Simulation summary

crystal & system & functional & remark & Fermi level below the valence band edge (undoped host with as many holes in jellium) [eV] \\
\hline
GaAlAs2 (P-4m2) with Zn on 6.25% of the Al sites (6.8×10²⁰ cm⁻³) & ordered alloy, periodic array of neutral dopants, at the undoped r2SCAN lattice, no spin-orbit coupling & DFT-r2SCAN & not checked against measurements & 0.185 \\